DFT results

TiSiO4 (I41md) | GGA-PBEsol | formation energy: -2.9 eV per atom
Ta$_{4}$Zr$_{2}$TiHfGe$_{4}$ (P4mm), 1 + 1 superlattice | PET-MAD-S 1.6 (machine-learned potential) | formation energy: -0.6 eV per atom
Ir$_{7}$Ni$_{2}$CoFe$_{2}$ (Cmmm), 1 + 1 superlattice | HSEsol | density of states within about 0.4 eV of the Fermi level: 0.568 states/eV per atom | spin polarisation near the Fermi level: 10.94 % | largest spin moment on one atom: 3.514 μB
GaNiSc (Imma) | MS-PBEl (remark: doubtful: it includes the strain energy of another functional's geometry) | formation energy: -0.6 eV per atom
ZrHfCS (P-6m2) | PET-OMAD-S (machine-learned potential) | bulk modulus: 165 GPa
SbAs5 (Cm) | EV93 | density of states within about 0.4 eV of the Fermi level: 0.152 states/eV per atom
SrNiPtGe (P2/c), 2 + 2 superlattice | GGA-PBEsol | density of states within about 0.4 eV of the Fermi level: 0.515 states/eV per atom
MoNbAs$_{2}$ (Imm2), 1 + 1 superlattice | mBEEF (remark: doubtful: it includes the strain energy of another functional's geometry) | formation energy: -0.5 eV per atom
GeHfO3 (R3m) | RPA@r2SCAN | formation energy: -2.6 eV per atom
Eu2Li2Te2HF (P21/m), 2 + 2 superlattice | SevenNet-0 (machine-learned potential) | volume: 21 Å³ per atom
CuCo$_{2}$Ti (P4/mmm) | TM (remark: doubtful: it includes the strain energy of another functional's geometry) | formation energy: -0.2 eV per atom
ordered Ta$_{2}$In$_{0.5}$Ga$_{0.5}$ (C2/m) | r²SCAN | density of states within about 0.4 eV of the Fermi level: 0.729 states/eV per atom